{"formula": "La3SSc", "sg": "Pm-3m", "xc": "PET-OMat-S (machine-learned potential)", "ΔEf [eV/atom]": -0.64}